Calculated properties

formula & functional & density of states within about 0.4 eV of the Fermi energy [states/eV per atom] \\
\hline
epsilon-Sn$_{2}$Au & LDA & 0.351 \\